DFT results

ωB97X-D3(BJ) predicts that gaseous MoCp2H⁻ (singlet, anion of: bis(cyclopentadienyl)hydridomolybdenum) has a Hirshfeld charge on the Mo atom of 0.26 e, a Hirshfeld charge on each cyclopentadienyl ligand of -0.55 e and a Hirshfeld charge on the lone H on the central Mo of -0.14 e.
ωB97X-D3(BJ) predicts that gaseous MoCp(CO)3 (name: tricarbonyl(cyclopentadienyl)molybdenum) has a Hirshfeld charge on the Mo atom of 0.32 e, a Hirshfeld charge on the cyclopentadienyl ligand of -0.02 e, a least positive Hirshfeld charge on one carbonyl ligand of -0.11 e, a most positive Hirshfeld charge on one carbonyl ligand of -0.10 e, a Hirshfeld spin population on the Mo atom of 0.60 and a Hirshfeld spin population on the cyclopentadienyl ligand of 0.08.
ωB97X-D3(BJ) predicts that gaseous MoCl(NH2) (name: amidochloromolybdenum) has a Hirshfeld charge on the Mo atom of 0.46 e, a Hirshfeld charge on the Cl atom of -0.31 e, a Hirshfeld charge on the amido ligand of -0.15 e, a Hirshfeld spin population on the Mo atom of 3.80, a Hirshfeld spin population on the Cl atom of 0.12 and a Hirshfeld spin population on the amido ligand of 0.08.
ωB97X-D3(BJ) gives gaseous Mo(allyl)3⁻ (singlet, anion of: tris(allyl)molybdenum) a Hirshfeld charge on the Mo atom of 0.47 e, a least positive Hirshfeld charge on one allyl ligand of -0.59 e and a most positive Hirshfeld charge on one allyl ligand of -0.42 e.
ωB97X-D3(BJ) gives gaseous MoSCl4 (name: tetrachlorosulfidomolybdenum) a Hirshfeld charge on the Mo atom of 0.65 e, a Hirshfeld charge on the S atom of -0.01 e and a Hirshfeld charge on each Cl atom of -0.16 e.
ωB97X-D3(BJ) gives gaseous Mo(CO)2(N2)⁺ (quartet, cation of: dicarbonyl(dinitrogen)molybdenum) (remark: a ground state's spin is unsure) a Hirshfeld charge on the Mo atom of 0.65 e, a least positive Hirshfeld charge on one carbonyl ligand of 0.08 e, a most positive Hirshfeld charge on one carbonyl ligand of 0.10 e, a Hirshfeld charge on the dinitrogen ligand of 0.17 e, a Hirshfeld spin population on the Mo atom of 2.68 and a lowest Hirshfeld spin population on one carbonyl ligand of 0.12.
ωB97X-D3(BJ) predicts that gaseous Mo(NtBu)Cl2⁻ (doublet, anion of: (tert-butylimido)dichloromolybdenum) (remark: a ground state's spin is unsure) has a Hirshfeld charge on the Mo atom of 0.17 e, a Hirshfeld charge on the tert-butylimido ligand of -0.38 e, a Hirshfeld charge on each Cl atom of -0.40 e, a Hirshfeld spin population on the Mo atom of 0.93, a Hirshfeld spin population on the tert-butylimido ligand of -0.04 and a Hirshfeld spin population on each Cl atom of 0.06.
ωB97X-D3(BJ) gives gaseous MoCl2Br2⁻ (quartet, anion of: dibromodichloromolybdenum) a Hirshfeld charge on the Mo atom of 0.40 e, a Hirshfeld charge on each Cl atom of -0.32 e, a Hirshfeld charge on each Br atom of -0.39 e, a Hirshfeld spin population on the Mo atom of 2.47, a Hirshfeld spin population on each Cl atom of 0.12 and a Hirshfeld spin population on each Br atom of 0.14.